Computed values

With ωB97X-D3(BJ), we obtain for gaseous SnH3Et⁻ (doublet, anion of: ethyltrihydridotin) (remark: the ion is at best metastable) a maximum H-Sn-H angle of 165 °.